Simulation summary

With r2SCAN+rVV10, we obtain for the band of the O-H stretch of hydrogen-bonded OH bonded to Hf and Si (one mode per cell) at the reacting site before the step O-H* + O-Hf(OH)3* → (O)2Hf(OH)2* + H2O (earlier: HfCl4 binds at O-H and loses Cl as HCl, then H2O replaces the grafted group's Cl with OH, releasing HCl (three times)) on OH-terminated amorphous SiO₂ (4.1 OH nm⁻²) (1.5 nm² cell) (remark: such values missed their lab check in r2SCAN+rVV10; one small patch, and a learned potential made the glass; rough for a hydrogen-bonded group) an anharmonic wavenumber estimated from a Morse potential of 3265 1/cm.